gas-phase dissociative electron attachment e⁻ + InCl3(NHMe2) → InCl2(NHMe2) + Cl⁻ | CCSD(T)//ωB97X-D3(BJ) (remark: not checked against measurements) | thermochemical threshold energy at 0 K 0.56 eV
gas-phase dissociative ionization e⁻ + InMe2(NC4H8) → InMe2⁺ + NC4H8 + 2 e⁻, ligand: pyrrolidino | CCSD(T)//ωB97X-D3(BJ) (remark: not checked against measurements) | thermochemical threshold energy at 0 K 8.63 eV
gas-phase dissociative ionization e⁻ + Co(CO)2(NO)(thf) → Co(CO)(NO)(thf)⁺ + CO + 2 e⁻, thf: tetrahydrofuran | PBE0-D3(BJ)//ωB97X-D3(BJ) (remark: not checked against measurements) | thermochemical threshold energy at 0 K 7.60 eV
gas-phase dissociative ionization e⁻ + Sc(NH2)(OiPr)2 → Sc(NH2)(OiPr)⁺ + OiPr + 2 e⁻ | B2GP-PLYP-D3(BJ)//ωB97X-D3(BJ) (remark: not checked against measurements) | thermochemical threshold energy at 0 K 10.81 eV
gas-phase ion-pair formation e⁻ + SeH(NEt2) → SeH⁻ + NEt2⁺ (rearranged) + e⁻ | B2GP-PLYP-D3(BJ)//ωB97X-D3(BJ) (remark: not checked against measurements) | thermochemical threshold energy at 0 K 4.99 eV
gas-phase dissociative electron attachment e⁻ + MnCp(CO)(SMe2) → Mn(CO)(SMe2) + Cp⁻ | r2SCAN-D4//ωB97X-D3(BJ) (remark: not checked against measurements) | thermochemical threshold energy at 0 K 2.00 eV
gas-phase dissociative ionization e⁻ + P(NH2)(OtBu)2 → P(OtBu)2⁺ + NH2 + 2 e⁻ | r2SCAN-D4//ωB97X-D3(BJ) (remark: not checked against measurements) | thermochemical threshold energy at 0 K 9.21 eV
gas-phase dissociative ionization e⁻ + Co(EtCp)F → Co(EtCp) + F⁺ + 2 e⁻ | B2GP-PLYP-D3(BJ)//ωB97X-D3(BJ) (remark: not checked against measurements) | thermochemical threshold energy at 0 K 22.45 eV
gas-phase dissociative ionization e⁻ + W(CO)4(PMe3) → W(CO)3(PMe3)⁺ + CO + 2 e⁻ | r2SCAN-D4//ωB97X-D3(BJ) (remark: not checked against measurements) | thermochemical threshold energy at 0 K 9.38 eV
gas-phase ion-pair formation e⁻ + BMe2(dmae) → BMe2⁺ + dmae⁻ + e⁻, dmae: 2-dimethylaminoethoxo | PBE0-D3(BJ)//ωB97X-D3(BJ) (remark: not checked against measurements) | thermochemical threshold energy at 0 K 10.11 eV
gas-phase dissociative ionization e⁻ + BCpMe2 → BCpMe⁺ + CH3 + 2 e⁻ | CCSD(T)//ωB97X-D3(BJ) (remark: not checked against measurements) | thermochemical threshold energy at 0 K 8.64 eV
gas-phase ion-pair formation e⁻ + Sc(iPr)Cl2 → Sc(iPr)Cl⁺ + Cl⁻ + e⁻ | ωB97M-V//ωB97X-D3(BJ) (remark: not checked against measurements) | thermochemical threshold energy at 0 K 7.57 eV